clean Mo(110), MoCl5 adsorbed on a full inhibitor layer of N,N-dimethylaniline (bound by PhNMe2 → C8H10N* + ½ H2; 2.0 per nm²), less one molecule per cell,, 1.54 nm² supercell by r²SCAN+rVV10 -> shortest distance from the molecule's Cl to the surface's Mo 2.50 Å, shortest Mo–Mo distance between the molecule and the surface 2.47 Å, height of the precursor's Mo relative to the undisturbed layer's topmost non-H atom -1.0 Å, total Bader charge of the adsorbed molecule -1.93 e
α-cristobalite SiO2(101) surface with a single-silanol density of 4.9 nm⁻², reaction O-H* + Sb(OEt)3 → O-Sb(OEt)2* + EtOH (first ligand exchange), 1.63 nm² surface cell by ωB97M-V//r²SCAN+rVV10 (remark: not checked against measurements) -> binding energy before reaction (negative if bound) -1.31 eV, energy of the separated products relative to the separated reactants -0.78 eV, E_rxn at the most stable site found (separated products vs. separated reactants) -1.02 eV, product-complex energy relative to the separated reactants (products adsorbed, not yet desorbed) -1.64 eV, product desorption energy 0.86 eV
TiN(111) surface with a full O monolayer at bulk-continuation N sites, one in three O present as O-H, reaction O-H* + SiMe3(NMe2) → O-SiMe3* + HNMe2 (SiMe3(NMe2) = (dimethylamino)trimethylsilane), surface cell area 0.93 nm², p = 10 Pa by transition-state theory on optB88-vdW//r²SCAN+rVV10 (remark: r2SCAN+rVV10 missed its lab check on sticking probabilities; a higher saddle may lie on the way) -> log₁₀ of the net reaction rate per surface site (s⁻¹) at 150 °C, side reactions ignored -8.7, log₁₀ of the net reaction rate per surface site (s⁻¹) at 250 °C, side reactions ignored -7.0, log₁₀ of the net reaction rate per surface site (s⁻¹) at 350 °C, side reactions ignored -6.6, log₁₀ of the net reaction rate per surface site (s⁻¹) at 450 °C, side reactions ignored -6.2
clean Al(111), reaction HfCl4 → HfCl3* + Cl* (dissociative adsorption), 1.10 nm² surface cell by rev-vdW-DF2//r²SCAN+rVV10 (remark: not checked against measurements) -> binding energy before reaction (negative if bound) -0.87 eV, reaction energy from separated reactants to product -0.62 eV
WN (Pm-3m), aluminum at the tungsten position, Δμi ≤ 0 and vacancy E_f ≥ 0 as the only bounds on the rich limits, no limits from other compounds by RPBE on r²SCAN geometries (remark: not checked against measurements) -> E_sol(Al), W-rich, μ_Al = E_bulk(Al) 0.68 eV, E_sol(Al), N-rich, μ_Al = E_bulk(Al) 0.21 eV
gaseous Zr(OtBu), name: (tert-butoxo)zirconium by ωB97M-V//ωB97X-D3(BJ) -> zirconium 4d content of the orbital containing the added electron in the relaxed negative ion 96 %, r_rms of the extra electron's orbital in the relaxed anion 1.5 Å
CdTe (F-43m), coherent (111) twin boundary, rotational twin, under 2% in-plane biaxial compression, one boundary per 34 Å by HSE06 on r²SCAN geometries (remark: not checked against measurements) -> calculated band gap of the perfect crystal 1.505 eV
gaseous GaCl2(StBu)⁻, doublet, anion of: (tert-butanethiolato)dichlorogallium by ωB97X-D3(BJ) -> zero-point vibrational energy (ZPVE) 3.437 eV
C dangling bond (backed by three Si, a C adatom on the hollow site) near the interface of SiO2 on the polar faces of 4H-SiC (model 3), 0.4 Å from interface 1 on the amorphous SiO2 side, Si-face (0001) 4H-SiC/SiO2 interface by TASK (remark: one site in one model; one charge is only metastable; the same calculation in HSE06 missed its lab check) -> Et − Ev (+1/0), 4H-SiC -0.20 eV
m-HfO2, manganese at the hafnium position, charge 0, spin 3/2, about C1 symmetry, nucleus: Hf with 7 O at 2.04 to 2.22 Å, 3.1 Å from the atom with the most spin by DD-PBE0 on HSE06 geometries (remark: hardly checked against measurements for such a metal; the isotropic part lacks core polarization) -> Hf-177 isotropic HFCC 8.44 MHz, ¹⁷⁷Hf dipolar HFC A_dip (A∥ = A_iso + 2A_dip) 0.53 MHz
Cu (Fm-3m), tantalum at a substitutional site by PBEsol (remark: this method missed its lab check) -> hydrostatic strain-induced shift in formation energy at ΔV/V = -1.5% 125 meV, hydrostatic strain-induced shift in formation energy at ΔV/V = +1.5% -116 meV, ΔEf at -2% biaxial strain in the (111) plane 205 meV, ΔEf at +2% biaxial strain in the (111) plane -203 meV, ΔE^f (σ ∥ [100], ε = -1%) 10 meV, ΔE^f (σ ∥ [100], ε = +1%) -18 meV
hydroxyl-terminated MgO(111) with 13.1 bridging OH groups per square nanometer, surface O atom (bonded to H and 3 Mg, and to Al of the adsorbate; 0.2 Å above the adsorbate-free surface's top heavy atom; one of 3 alike) beside intact adsorbed AlCl3, coverage = 1.09/nm2 by HSE06 ΔSCF on r²SCAN+rVV10 geometries (remark: its lab check passed, but had no case like this) -> O 1s BE (vs. E_vac of the adsorbate-free surface, one-point calibration to experiment) 534.52 eV, O 1s binding energy shift relative to the substrate peak 2.44 eV
elementary step MoO(NH)(OH)Cl2* → MoO(NH)Cl2* + OH* on the Mo/N termination of β-Mo2N(001) by harmonic transition-state theory on r²SCAN+rVV10//rev-vdW-DF2 (remark: the same calculation in rev-vdW-DF2 missed its lab check on barriers) -> log10(k1/s⁻¹), forward step, T = 200 °C 6.2, log10(k1/s⁻¹), forward step, T = 300 °C 7.4, log10(k1/s⁻¹), forward step, T = 400 °C 8.2, log10 kb (s⁻¹ per site, unit coverages) at 300 °C 4.9
TiAl3 (I4/mmm), vacancy-mediated migration of cobalt, replacing aluminum, with an aluminum-site vacancy as its partner by optB86b-vdW on r²SCAN geometries (remark: not checked against measurements; the host rearranges differently round the pair and the lone vacancy) -> solute–vacancy binding energy (positive = attractive) 0.30 eV
low-density amorphous InGaZnO4 (5.53 g/cm³), O atom (bonded to 2 In and 1 Ga; 3.90 Å from the defect) at interstitial H (charge -1; as a hydroxyl; nearest metals In at 2.5 Å, In at 2.7 Å, Zn at 2.7 Å, In at 2.7 Å and In at 2.9 Å) by LAK on r²SCAN geometries (remark: such values missed their lab check; a learned potential made the glass; metals trap two of the electrons, and in HSE06 such forms are almost never as stable as charge +1; includes a lasting rearrangement of the glass) -> nuclear quadrupole coupling constant C_Q of ¹⁷O 4.34 MHz
atomic H on the Ni-terminated δ-Ni2Si(100) surface, axes b < a < c, 1.9 H atoms/nm², most stable site by rev-vdW-DF2 -> h_H above the clean-surface top atomic plane 0.83 Å, nearest-neighbor H–Ni distance 1.65 Å, Bader charge on H -0.21 e
polar orthorhombic (Pca21) HfO2 with Ti on 6.25% of the cation sites, (111) film at +1% biaxial strain, one quasi-random Hf30Ti2O64 cell by r²SCAN+rVV10 -> V per cation 33.21 Å³, average anion off-centring along the polar direction, relative to the fluorite sites 0.270 Å, average in-plane stress (positive = tensile, negative = compressive) 3.2 GPa
aqueous-phase rupture of the Zr–O linkage in Zr(OH)3-OZr(OH)3, a cluster mimicking ZrO2, by HF2⁻ in the presence of NH4⁺, 3 additional explicit water molecules, 1 M preassociated etchant, incoming ligand binds to the metal first by LC-ωPBE-D3(BJ)/SMD//B3LYP-D4 (remark: this method missed its lab check; includes the metal's uptake of water; the metal may hold too few waters; forms with a further bridge, which can be much lower, were left out) -> free energy of the pre-reaction complex with respect to the isolated reactants at 25 °C -46.4 kJ/mol, Gibbs free energy of the first transition state (Zr-F bond formation) relative to the separated reactants at 25 °C -31.3 kJ/mol, Gibbs free energy of the first intermediate (bond intact, new non-water ligand on the metal) relative to the separated reactants at 25 °C -97.6 kJ/mol, Gibbs free energy of TS2 (2 H transfers) relative to the separated reactants at 25 °C -59.4 kJ/mol, G_rel of intermediate 2 after coordination of a new non-water ligand to the metal and before bond cleavage (25 °C, reference: separated reactants) -87.3 kJ/mol, Gibbs free energy at 25 °C of the 3rd intermediate (bond uncleaved, newly coordinated non-aqua ligand on the metal) minus that of the isolated reactants -152.4 kJ/mol
Li2Pt (P6/mmm) by r²SCAN with spin–orbit coupling (remark: not checked against measurements; the lattice has imaginary phonons at 295 K in one or more functionals) -> total Fermi surface area, summed over both spins 22.0 Å⁻², Fermi velocity averaged over the Fermi surface 8.89 ×10⁵ m/s, Fermi-level DOS per atom 0.227 states/(eV atom)
CoAl (Pm-3m), boron diffusing interstitially by r²SCAN+rVV10 on rescaled r²SCAN geometries (remark: not checked against measurements; run without spin, though r2SCAN would give the crystal moments) -> migration barrier for 3D diffusion without ZPE correction 0.85 eV, ZPE-corrected 3D migration barrier (ZPE from r2SCAN) 0.81 eV
rutile TiO2 with 2 Al for Ti and 1 O vacancy in 8 formula units, lowest arrangement found, (001) film at -2% biaxial strain, space group Cm, the ideal rutile cell's axes a ≤ b by PBEsol on r²SCAN+rVV10 geometries (remark: not checked against measurements) -> a-axis Born effective charge averaged over the O atoms -2.61 e, average Born dynamical charge of O along b -2.61 e, Born effective charge along c averaged over all O ions -3.02 e
Cl segregant at the Ti-terminated Cu(111)/TiN(111) coincidence interface, areal solute density 1/0.66 nm⁻², commensurate 4:3 surface cells, θ = 30°, ε(TiN) = -2.4%, -2.4% by PBEsol (remark: the same calculation in r2SCAN missed its lab check; an idealized interface, with no sites tried inside the TiN; the conductor would break within itself first) -> change in Griffith work of interfacial separation per solute atom (Rice-Wang, negative if embrittling), solute on the copper fracture surface -2.50 eV
adsorbed RhCl(PF3)2 on the Si-terminated (011) surface of MnP-type RhSi (axis convention b < a < c) by rev-vdW-DF2 -> closest Rh(ads)–Si(surf) contact 2.27 Å, shortest bond from adsorbate Rh to surface Rh 2.80 Å, closest Cl(ads)–Si(surf) contact 2.20 Å, Rh–Cl bond length in the adsorbate 2.64 Å, max. Rh-P bond length (adsorbate) 2.21 Å, F–P bond length in the adsorbate 1.58 Å
Al3Sc (Pm-3m), F bound to the Sc vacancy, fluorine with 3 Al in its first coordination shell by r2SCAN -> shortest F-Al interatomic distance 1.92 Å, distance from F to the nearest ideal Sc lattice site (vacant) 1.61 Å
gaseous PtO3⁺, cation of: platinum trioxide by ωB97M-V//ωB97X-D3(BJ) (remark: spin-contaminated) -> ground state multiplicity M 2
amorphous oxide with a metal composition of In:Ga:Zn = 1:3:2, Ga atom (bonded to 5 O; 3.95 Å from the defect) at interstitial H (charge -1; as a hydroxyl; nearest metals Zn at 2.6 Å, Ga at 2.6 Å, Ga at 2.7 Å, In at 3.3 Å and In at 3.3 Å) by r2SCAN (remark: not checked against measurements; a learned potential made the glass; metals trap two of the electrons, and in HSE06 such forms are almost never as stable as charge +1; without the cell's charged background, about 0.2 eV higher per unit of positive charge; with the core hole its sign may differ) -> Ga 1s BE shift (initial state only) vs. mean Ga BE of the defect-free film -0.05 eV, Ga 1s binding energy shift in the initial-state approximation, relative to the same atom without the defect 0.20 eV
amorphous In-Ga-Zn oxide (In:Ga:Zn = 1:3:6), O atom (bonded to 1 Ga and 3 Zn at 1.84 to 2.11 Å), defect-free, quenched sample 4 by r²SCAN with semicore states (remark: such values missed their lab check; a learned potential made the glass) -> nuclear quadrupole coupling constant C_Q of ¹⁷O -3.46 MHz
amorphous In-Zn-O with In:Zn = 1:1, Zn atom (bonded to 4 O; 3.77 Å from the defect) at an O vacancy holding one H (charge +1; as H on metal; the missing O was bonded to 1 In and 3 Zn; nearest metals Zn at 1.9 Å, In at 1.9 Å, Zn at 2.1 Å, Zn at 2.6 Å and Zn at 3.3 Å) by LAK on r²SCAN geometries (remark: such values missed their lab check; a learned potential made the glass) -> ⁶⁷Zn NQCC (C_Q) -17.3 MHz
am-Al2O3 with a surface OH concentration of 7.2 per nm², intact adsorbed pyrrole, coverage = 0.90/nm2 by r²SCAN on r²SCAN+rVV10 geometries (remark: one small patch, and a learned potential made the glass; the surface is metastable, as it has a lower form; a bond of the surface opens) -> adsorbate-induced vacuum level shift relative to the adsorbate-free surface 0.07 eV
gas-phase dissociative ionization e⁻ + AlH2(NMe3) → AlH2 + NMe3⁺ + 2 e⁻ by PBE0-D3(BJ)//ωB97X-D3(BJ) (remark: not checked against measurements) -> 0 K thermochemical limit for the reaction 8.76 eV
bare silicon (100) with p(2×2) dimer buckling, one impact of a neutral 25 eV He atom, incidence along the surface normal, impact parameter 1.79 Å with respect to first-layer Si and 0.84 Å with respect to Si at 1.4 Å depth, surface temperature 0 K, depth counted downward from the top host atom by r²SCAN molecular dynamics (remark: one trajectory, not a mean) -> slab KE at t = 453.6 fs 5.28 eV
O at the (10-12)[1-210] symmetric tilt grain boundary in hcp Ru, interstitial, 5.84 solute atoms per nm² by PBEsol + Landauer transport (remark: the same calculation in r2SCAN missed its lab check on pure metals' clean boundaries) -> solute contribution to the specific grain boundary resistance 0.193 fΩ m², specific resistance (resistance × area) 0.736 fΩ m², average probability of electron reflection 56.1 %, ballistic Landauer conductance per unit area 0.7615 ×10¹⁵ S/m²